First-principles data

| compound | space group | case | method | atomic volume [A^3/atom] |
|---|---|---|---|---|
| Ca2PtO4 | Cmmm | - | WC | 14.3 |
| trigonal Ge3S2Te4 | P3m1 | +0.5% (0001) biaxial strain | r2SCAN+rVV10 | 25.5 |
| tetragonal Ac2HfN2S2 | I4/mmm | +3% [001] uniaxial strain | SevenNet-l3i5+D3(BJ) (machine-learned potential) | 19.7 |
| monoclinic InB3N2P2 | Pm | - | GGA-PBEsol | 14.7 |